{"formula": "Ca3PBr2Cl", "sg": "P4/mmm", "xc": "mBEEF", "me* [m_e]": 0.48}
{"formula": "orthorhombic Ba2N3P", "sg": "#63", "xc": "TASK", "me* [m_e]": 0.51}